Calculated properties

## hydroxylated (010) surface of β-Ga$_{2}$O$_{3}$, with terminal and bridging OH at 5.8 and 5.8 nm⁻² respectively, etch step *Ga + *OH + HF(g) + HF(g) → *Ga-F + HF(g) + H2O(g) (HF turning OH into H2O, with a second HF as the proton's relay), 1.37 nm² cell
HSE06-D3(BJ)//r²SCAN+rVV10 results
remark: not checked against measurements; a better way to the gas may need less
energy change on desorption of both gaseous product molecules: 1.97 eV

## OH-covered amorphous HfO$_{2}$ (6.7 nm⁻²), etch step *Hf + *OH + HF(g) + NH3(g) → *Hf-F + H2O(g) + NH3(g) (HF turning OH into H2O, with NH3 as the proton's relay), 1.19 nm² cell
rev-vdW-DF2//r²SCAN+rVV10 results
remark: not checked against measurements; a better way to the gas may need less; one patch of a glass that a learned potential made; the product is barely a minimum
energy required to desorb both product molecules into the gas phase: 1.80 eV

## hydroxylated SrO-terminated (001) surface of tetragonal SrTiO$_{3}$ with 3.3 Sr–Sr bridging OH/nm² and 3.3 lattice OH/nm², etch step *Sr + *OH + HF(g) + HF(g) → *Sr-F + HF(g) + H2O(g) (HF turning OH into H2O, with a second HF as the proton's relay, with its F going to Sr), 1.21 nm² cell
HSE06-D3(BJ)//r²SCAN+rVV10 results
remark: not checked against measurements; a better way to the gas may need less; other bonds change too; the surface is metastable, as it has a lower form
energy required to desorb both product molecules into the gas phase: 2.82 eV

## α-Al$_{2}$O$_{3}$(0001) hydroxylated to a bridging OH coverage of 15.3 nm⁻², etch step *Al + *OH + HF(g) + HF(g) → *Al-F + HF(g) + H2O(g) (HF turning OH into H2O, with a second HF as the proton's relay), 1.37 nm² cell
r²SCAN+rVV10 results
remark: not checked against measurements; a better way to the gas may need less; a surface atom is also pulled from its site
energy required to desorb both product molecules into the gas phase: 2.32 eV